Calculated properties

Fe$_{2}$Pt (C2/m, No. 12), at 9 GPa | MGGAC | near-Fermi-level density of states (DOS, window half-width ≈ 0.2 eV) 0.619 states/eV per atom | near-E$_{F}$ spin polarization -57.89 % | maximum local spin moment 3.055 μ_B